Formula, Space group, Theory, Result
Bi3SbSTe5, #160, HSE06+D3(BJ), theoretical smallest direct gap 0.799 eV
MgAuZn2Ge, I4mm, DFT-r2SCAN, volume 17.6 Å³/atom
Ta7VAu4, #107, DFT-r2SCAN, density 16.81 g/cm³; mean distance to the nearest neighbour 2.804 Å; lattice constant a 4.714 Å; lattice constant c 18.72 Å; mean distance from the V site to its 14 nearest neighbours 3.008 Å
Mg2DyIn3, Cmmm, DFT-PBEsol, density 6.636 g/cm³; mean distance to the nearest neighbour 3.131 Å; lattice constant a 4.547 Å; lattice constant b 13.83 Å; lattice constant c 4.421 Å; mean distance from the Dy site to its 12 nearest neighbours 3.229 Å
Ca2CuAgMnO2S2, I-4m2, OFR2, net magnetic moment 0.44 μB/atom
VS2, #136, PET-MAD-S 1.6 (machine-learned potential), volume 17.5 Å³/atom
B2CS, #122, SevenNet-0 (machine-learned potential), lowest optical phonon at the zone centre (negative if imaginary) 372.1 cm⁻¹
Na2ScPSe2S2, #10, DFT-HSE06, volume 20.8 Å³/atom